First-principles data

1. VMo2TaS8 (Pmm2), substitutional Bi impurity at the Mo site (Bi(Mo)) (site 2 of 2), substituted fraction x = 1/4: OFR2 (remark: doubtful: it includes the strain energy of another functional's geometry) substitution energy E_sub 5.1 eV
2. Ir4Zn3Si (I4/mmm), substitutional Cu impurity at the Zn site (Cu(Zn)) (14-fold site), substituted fraction x = 1/12: PBEsol substitution energy E_sub 0.9 eV
3. Sn2Te2Se, Br substituting for Se in a sheet, 1 in 7: MS1 (remark: doubtful: it includes the strain energy of another functional's geometry) substitution energy E_sub -0.2 eV
4. C15 TaV2 (Fd-3m), Ca substituting for Ta, 1 in 8: HSE06 substitution energy E_sub 4.6 eV
5. SnSi13 (Imm2), substitutional As impurity at the Si site (As(Si)) (site 1 of 7), substituted fraction x = 1/26: PBEsol substitution energy E_sub 0.4 eV
6. Ca2Ga2O5 (Ima2), substitutional Cu impurity at the Ga site (Cu(Ga)) (6-fold site), substituted fraction x = 1/8: r2SCAN substitution energy E_sub 3.9 eV
7. CdI2-type silicon disulfide, substitutional Au impurity at the Si site (Au(Si)), substituted fraction x = 1/9: vdW-DF2 substitution energy E_sub 2.1 eV
8. trigonal GST-147, substitutional Ni impurity at the Ge site (Ni(Ge)), substituted fraction x = 1/4: HSE06 (remark: doubtful: it includes the strain energy of another functional's geometry) substitution energy E_sub -0.5 eV
9. Rh2NiZn4 (I4/mmm), substitutional Au impurity at the Zn site (Au(Zn)), substituted fraction x = 1/16: HSE06 (remark: doubtful: it includes the strain energy of another functional's geometry) substitution energy E_sub 1.3 eV
10. ZrTiGe (I4/mmm), substitutional W impurity at the Ti site (W(Ti)), substituted fraction x = 1/10: r²SCAN-L (remark: doubtful: it includes the strain energy of another functional's geometry) substitution energy E_sub 0.3 eV
11. huanzalaite (magnesium tungstate), substitutional Ge impurity at the W site (Ge(W)), substituted fraction x = 1/8: r2SCAN (remark: doubtful: two programs disagree under PBEsol) substitution energy E_sub 6.8 eV
12. Ni2AuSe3 (P-3m1), substitutional In impurity at the Au site (In(Au)), substituted fraction x = 1/6: PBEsol substitution energy E_sub -1.2 eV
13. CdZn3Te4 (P-4m2), substitutional Sb impurity at the Te site (Sb(Te)) (next to 2 Cd and 2 Zn), substituted fraction x = 1/16: HSE06 substitution energy E_sub 1.8 eV
14. Pd2AuSn (P4/mmm), Ga substituting for Sn, 1 in 8: HSE06 (remark: doubtful: it relaxed to a cell whose proportions differ from the given one's by over 8%) substitution energy E_sub -0.2 eV
15. RbEuS2 (R-3m), substitutional P impurity at the S site (P(S)), substituted fraction x = 1/14: r2SCAN substitution energy E_sub 2.8 eV
16. Zr3InC (Cmcm), substitutional Sn impurity at the In site (Sn(In)), substituted fraction x = 1/6: WC (remark: doubtful: it includes the strain energy of another functional's geometry) substitution energy E_sub -0.8 eV
17. Ga7P6As (R3), substitutional Si impurity at the Ga site (Si(Ga)) (site 3 of 3), substituted fraction x = 1/14: HSE06 (remark: doubtful: it includes the strain energy of another functional's geometry) substitution energy E_sub 1.9 eV
18. RbKFe2Se4 (C2), substitutional P impurity at the Se site (P(Se)) (5-fold site), substituted fraction x = 1/16: WC (remark: doubtful: it includes the strain energy of another functional's geometry) substitution energy E_sub 1.4 eV
19. magnesium metasilicate ilmenite, substitutional Rh impurity at the Mg site (Rh(Mg)), substituted fraction x = 1/14: PBEsol substitution energy E_sub 6.7 eV
20. In4Te2SeS (R3m), Bi substituting for Te (site 1 of 2), 1 in 8: rVV10 substitution energy E_sub 1.3 eV
21. A15 Mo3Sn (Pm-3n), Be substituting for Sn, 1 in 8: MACE-MPA-0 (machine-learned potential) substitution energy E_sub 0.0 eV
22. La2MoO6 (I4_1/acd), substitutional Ru impurity at the Mo site (Ru(Mo)), substituted fraction x = 1/4: vdW-DF2 (remark: doubtful: it includes the strain energy of another functional's geometry) substitution energy E_sub 5.6 eV
23. Sn2Ge2Si3 (P1), substitutional Sb impurity at the Si site (Sb(Si)) (site 5 of 6), substituted fraction x = 1/12: rev-vdW-DF2 (remark: doubtful: it includes the strain energy of another functional's geometry) substitution energy E_sub 0.6 eV
24. TaNbMo6 (P4/mmm), substitutional Cr impurity at the Nb site (Cr(Nb)), substituted fraction x = 1/4: HSE06 (remark: doubtful: it includes the strain energy of another functional's geometry) substitution energy E_sub 1.8 eV